Computed values

[r2SCAN on r2SCAN+rVV10 geometries] bare Rh(111), surface Rh atom (bonded to 9 Rh, and to W of the adsorbate; level with the adsorbate-free surface's top heavy atom) beside intact adsorbed WOCl4, coverage 1.01 per nm² (remark: partly dissociated, with a bond stretched by over 18%; at best metastable, as a reacted form is lower): Rh Bader charge (ground state) = -0.14 e, final-state Bader charge of Rh, including the core-hole charge = -0.23 e